{"compound": "In₄GaPAs₄", "space_group": "Cm, no. 8", "method": "HSE", "calculated smallest direct gap [eV]": 0.645}
{"compound": "RbClF(001) slab", "space_group": "I4/mmm, no. 139", "system": "9.2 Å thick", "method": "r²SCAN", "surface energy [J/m2]": 0.2}
{"compound": "MnAu₈Cu₂", "space_group": "C2/m, no. 12", "method": "GGA-PBEsol", "density of states within about 0.4 eV of the Fermi level [states/eV per atom]": 0.317, "spin polarisation near the Fermi level [%]": -7.04, "largest spin moment on one atom [μB]": 4.023}
{"compound": "Ba₃SrTa₂O₉", "space_group": "P3̄m1, no. 164", "system": "Ir substitutional on Ta (Ir_Ta), substituted fraction x = 1/4", "method": "GGA-PBEsol", "calculated widest gap near the Fermi level [eV]": 1.922, "calculated gap between filled and empty levels [eV]": 0.000}
{"compound": "BaMgAu", "space_group": "P6̄2m, no. 189", "method": "rMS-RPBEl", "calculated band gap [eV]": 0.0}
{"compound": "CaFeCoC₂", "space_group": "I4̄m2, no. 119", "system": "B substitutional on C (B_C), 25% B doping", "method": "HSE", "density of states within about 0.4 eV of the Fermi level [states/eV per atom]": 0.203}
{"compound": "FrTlCl3", "space_group": "Fm-3m", "method": "PET-MAD-S 1.6+D3(BJ) (machine-learned potential)", "shear modulus (Hill average) [GPa]": 9.72, "Young's modulus (Hill average) [GPa]": 25.99, "elastic constant C11 [GPa]": 50.30, "elastic constant C12 [GPa]": 14.62, "elastic constant C44 [GPa]": 6.32, "Poisson's ratio (Hill average)": 0.337}
{"compound": "Rb₂Pt₃S₄", "space_group": "Fmmm, no. 69", "system": "Bi substitutional on S (Bi_S), substituted fraction x = 1/16", "method": "GGA-PBEsol", "remark": "doubtful: the moment doesn't fit the electron count, so bands are partly filled on this k-mesh", "net spin moment of the cell [μB]": 0.503, "largest spin moment on one atom [μB]": 0.079}
{"compound": "MgTiO₃(100) slab", "space_group": "P1̄, no. 2", "system": "10.0 Å thick", "method": "HSE", "mean distance to the nearest neighbour [Å]": 1.827, "distance between the film's outermost nuclei [Å]": 8.636, "shortest distance between two atoms [Å]": 1.738}
{"compound": "MnAuZn₆", "space_group": "P4/mmm, no. 123", "method": "SOGGA", "density of states within about 0.4 eV of the Fermi level [states/eV per atom]": 0.336, "largest spin moment on one atom [μB]": 3.143}
{"compound": "CrP(100) slab", "space_group": "I4₁md, no. 109", "system": "7.5 Å thick", "method": "r²SCAN", "magnetic moment [μB/atom]": 0.8}
{"compound": "stannite-type Cu₂ZnSnSe₄", "system": "Ir substitutional on Sn (Ir_Sn), substituted fraction x = 1/4", "method": "r²SCAN", "lattice constant a [Å]": 5.677, "lattice constant c [Å]": 11.26, "mean distance from the doped site to its 4 nearest neighbours [Å]": 2.395, "change in volume per atom [%]": -1.941}
{"compound": "CsNiF₃", "space_group": "R3m, no. 160", "system": "Mn substitutional on Ni (Mn_Ni) (site 1 of 2), substituted fraction x = 1/6", "method": "HSE", "calculated widest gap near the Fermi level [eV]": 4.705, "calculated gap between filled and empty levels [eV]": 4.705, "net spin moment of the cell [μB]": 7, "largest spin moment on one atom [μB]": 4.432}
{"compound": "Mg₄ScZn₅", "space_group": "P4/mmm, no. 123", "method": "HSE", "remark": "doubtful: it includes the strain energy of another functional's geometry", "formation energy [eV/atom]": -0.1}
{"compound": "K₂RuF₂Cl₄", "space_group": "C2/m, no. 12", "system": "neutral Ru-site vacancy (V_Ru), calculated in a cell of 36 atoms", "method": "HSE", "calculated gap between filled and empty levels [eV]": 0.040, "net spin moment of the cell [μB]": 6, "largest spin moment on one atom [μB]": 1.822}
{"compound": "Cu2Cr3SbSe8", "space_group": "R-3m", "system": "neutral Cu vacancy, 28-atom cell, from the pure elements", "method": "r²SCAN+rVV10", "remark": "doubtful: it includes the strain energy of another functional's geometry", "formation energy [eV]": 0.9}
{"compound": "CsIn5S8", "space_group": "C2/m", "system": "Cl substituting for S (site 3 of 4), 6.25% Cl", "method": "HSE", "calculated widest gap near the Fermi level [eV]": 2.058, "calculated gap between filled and empty levels [eV]": 0.000}
{"compound": "ScIn₂S₄", "space_group": "Imma, no. 74", "system": "neutral Sc-on-In antisite (Sc_In) (4-fold site), calculated in a cell of 28 atoms", "method": "rMS-RPBEl", "density of states within about 0.4 eV of the Fermi level [states/eV per atom]": 0.377}
{"compound": "CaY₂Ru(110) slab", "space_group": "P4/mmm, no. 123", "system": "9.6 Å thick", "method": "HSE", "remark": "doubtful: it includes the strain energy of another functional's geometry", "surface energy [J/m2]": 1.0}
{"compound": "Mg₆GaSn", "space_group": "P4/mmm, no. 123", "system": "neutral Ga-on-Mg antisite (Ga_Mg) (next to 8 Mg and 4 Sn), calculated in a cell of 32 atoms", "method": "LDA", "density of states within about 0.4 eV of the Fermi level [states/eV per atom]": 0.375}
{"compound": "MoGaO₄", "space_group": "I4₁md, no. 109", "method": "HSE", "calculated widest gap near the Fermi level [eV]": 2.047, "calculated gap between filled and empty levels [eV]": 2.047, "largest spin moment on one atom [μB]": 0.623}
{"compound": "Nb₄NiGa", "space_group": "P4/mcc, no. 124", "system": "neutral Ga-site vacancy (V_Ga), 24-atom supercell, elemental reference states", "method": "r²SCAN", "formation energy [eV]": 3.3}
{"compound": "Sr2FeRuO6", "space_group": "Fm-3m", "method": "GGA-PBEsol", "remark": "doubtful", "bulk modulus [GPa]": 154}
{"compound": "SrIr₅Zn₇", "space_group": "C2, no. 5", "method": "vdW-DF", "density of states within about 0.4 eV of the Fermi level [states/eV per atom]": 0.548}